reaction MoCp2Cl2* → MoCpCl2* + (Cp)* on Mo(110) precovered with 6.8 Cl per nm², cell cross-section 1.75 nm^2 by harmonic transition-state theory on rev-vdW-DF2 (remark: this method missed its lab check on clean surfaces' barriers; the path may rise further; any barrier to entering the layer is left out; only an estimate, as no saddle converged; may be too fast, as any rise to the separated fragments isn't counted) => log10(sr) at 300 °C, with sr the reactive sticking coefficient without blocking by the layer -4.4
loss of SiH₃ from adsorbed SiH₃N(CH₃)₂, giving N(CH₃)₂* and SiH₃*, on Si-terminated TaSi₂(101̄2) already carrying 7.9 CH₃O per nm², cell cross-section 1.53 nm^2 by harmonic transition-state theory on RPBE//rev-vdW-DF2 (remark: the layer has a lower arrangement that the search missed; the surface itself rearranges; counts from the reactant's rearranged layer; the top may be too high, as its layer is in a higher form than the reactant's; the search may have missed a lower arrangement of the layer; may include a further rebuilding of the surface; only an estimate, as no saddle converged; may be too fast, as any rise to the separated fragments isn't counted) => log10(sr) at 300 °C, with sr the reactive sticking coefficient without blocking by the layer -34.5
reaction Ru(C2H5)Cp(CO)2* → Ru(C2H5)(CO)2* + (Cp)* on Ru(10-15) precovered with 8.9 CO per nm², cell cross-section 1.69 nm^2 by harmonic transition-state theory on optB88-vdW//rev-vdW-DF2 (remark: the same calculation in rev-vdW-DF2 missed its lab check on clean surfaces' barriers; the barrier may be far too high, as the path may not begin at the reactant's lowest pose; any barrier to entering the layer is left out; DFT didn't follow the whole path; may be too fast, as any rise to the separated fragments isn't counted) => log10(sr) at 300 °C, with sr the reactive sticking coefficient without blocking by the layer -1.7
reaction Rh(CH2CHCHCH2)(Cp)* → Rh(CH2CHCCH2)(Cp)* + H* on Rh(111) precovered with 10.2 O per nm², cell cross-section 1.57 nm^2 by harmonic transition-state theory on r²SCAN+rVV10//rev-vdW-DF2 (remark: the same calculation in rev-vdW-DF2 missed its lab check on clean surfaces' barriers; any barrier to entering the layer is left out; the slab's lower magnetic state isn't used; may be too fast, as any rise to the separated fragments isn't counted) => log10(sr) at 300 °C, with sr the reactive sticking coefficient without blocking by the layer 0.0
dissociation of adsorbed Al(C₂H₅)₃ into adsorbed Al(C₂H₅)₂ and C₂H₅ on Al-terminated RuAl(100) with 11.2 preadsorbed F atoms per nm², cell cross-section 1.07 nm^2 by harmonic transition-state theory on RPBE//rev-vdW-DF2 (remark: the layer rearranges into a higher form than its reference, and a lower one may exist; any barrier to entering the layer is left out; may be too fast, as any rise to the separated fragments isn't counted) => log10(sr) at 300 °C, with sr the reactive sticking coefficient without blocking by the layer -6.3
the reaction Ni(CH2CHCH2)2* → Ni(CH2CHCH2)(CH2CHCH)* + H* on Si-terminated NiSi2(111) precovered with 7.8 Cl per nm², 1.15 nm² cell by harmonic transition-state theory on r²SCAN+rVV10//rev-vdW-DF2 (remark: the same calculation in rev-vdW-DF2 missed its lab check on clean surfaces' barriers; the surface itself rearranges; the layer rearranges into a higher form than its reference, and a lower one may exist; may be too fast, as any rise to the separated fragments isn't counted) => log10(sr) at 300 °C, with sr the reactive sticking coefficient without blocking by the layer -18.0
the reaction Ir(acac)3* → Ir(acac)2* + acac* on Ir(211) precovered with 5.5 NH per nm², 1.82 nm² cell, acac: acetylacetonate by harmonic transition-state theory on RPBE//rev-vdW-DF2 (remark: the layer rearranges into a higher form than its reference, and a lower one may exist; the search may have missed a lower arrangement of the layer; DFT didn't follow the whole path; may be too fast, as any rise to the separated fragments isn't counted) => log10(sr) at 300 °C, with sr the reactive sticking coefficient without blocking by the layer -43.5
reaction RhCl(CO)2* → Rh(CO)2* + Cl* on Si-terminated MnP-type RhSi(011) (axes b < a < c) precovered with 7.6 CH3 per nm², cell cross-section 1.58 nm^2 by harmonic transition-state theory on RPBE//rev-vdW-DF2 (remark: the barrier may be too high, as the path starts above the reactants' lowest state; the layer rearranges into a higher form than its reference, and a lower one may exist; the search may have missed a lower arrangement of the layer; may be too fast, as any rise to the separated fragments isn't counted) => log10(sr) at 300 °C, with sr the reactive sticking coefficient without blocking by the layer -17.3
splitting of surface-bound MoO₂Br₂ into adsorbed MoO₂Br and one bromine adatom on the silicon-terminated (112) face of tetragonal MoSi₂ precovered with 8.1 chlorine atoms per square nanometer, cell cross-section 1.24 nm^2 by harmonic transition-state theory on r²SCAN+rVV10//rev-vdW-DF2 (remark: the same calculation in rev-vdW-DF2 missed its lab check on clean surfaces' barriers; the layer has a lower arrangement that the search missed; the barrier may be far too high, as the path may not begin at the reactant's lowest pose; the saddle has no imaginary mode on a rigid slab; the surface itself rearranges; the layer rearranges into a higher form than its reference, and a lower one may exist; may include a further rebuilding of the surface; may be too fast, as any rise to the separated fragments isn't counted) => log10(sr) at 300 °C, with sr the reactive sticking coefficient without blocking by the layer -12.8
HCl* to Cl* + H* step over Si-terminated Mo₃Si(110) pre-covered by N at 11.8 per nm², cell cross-section 1.35 nm^2 by harmonic transition-state theory on rev-vdW-DF2 (remark: this method missed its lab check on clean surfaces' barriers; the layer has a lower arrangement that the search missed; the surface itself rearranges; counts from the reactant's rearranged layer; the top may be too high, as its layer is in a higher form than the reactant's; may include a further rebuilding of the surface; the barrier may be far too high, as the top wasn't joined to the reactant; any barrier to entering the layer is left out; no saddle, as the path falls straight to the products) => log10(sr) at 300 °C, with sr the reactive sticking coefficient without blocking by the layer -3.8
NH₃* → NH₂* + H* on N-precovered, Si-terminated NbSi₂(101̄2) (5.9 N/nm²), cell cross-section 1.53 nm^2 by harmonic transition-state theory on RPBE//rev-vdW-DF2 (remark: the layer has a lower arrangement that the search missed; the surface itself rearranges; counts from the reactant's rearranged layer; the top may be too high, as its layer is in a higher form than the reactant's; any barrier to entering the layer is left out) => log10(sr) at 300 °C, with sr the reactive sticking coefficient without blocking by the layer -7.9
surface reaction Ti(CH₃)Cl₃* → Ti(CH₂)Cl₃* + H* on aluminum-terminated Al₃Ti(110) precovered with 7.1 CH₃/nm², cell cross-section 1.4 nm^2 by harmonic transition-state theory on rev-vdW-DF2 (remark: this method missed its lab check on clean surfaces' barriers; the layer has a lower arrangement that the search missed; the layer rearranges into a higher form than its reference, and a lower one may exist; the search may have missed a lower arrangement of the layer; the layer is metastable; a lower path may have been missed; may be too fast, as any rise to the separated fragments isn't counted) => log10(sr) at 300 °C, with sr the reactive sticking coefficient without blocking by the layer -17.4